Calculated properties

the reaction Ru(cyclo[CCHCHCHCHCH])(tmm)* → Ru(tmm)* + cyclo[CCHCHCHCHCH]* on Ru(0001) (tmm: trimethylenemethane) was studied in optB88-vdW//rev-vdW-DF2 (remark: this method puts whole depositions too far uphill), where its reaction energy for separately adsorbed reactants and products equals 0.59 eV.

Within optB88-vdW//r2SCAN+rVV10, the reaction Hf(NMe2)4 → C8H23HfN4* + H* (by C-H scission; Hf(NMe2)4 = tetrakis(dimethylamido)hafnium) at a full inhibitor layer of pyridine (bound by pyridine → C5H4N* + ½ H2; 4.6 per nm²) on Mo(110) (clean surface) (1.54 nm² cell) (remark: not checked against measurements; a product has no bond to the surface, and might desorb) is found to have a final-state energy with products adsorbed, relative to reactants at infinite separation of 0.15 eV.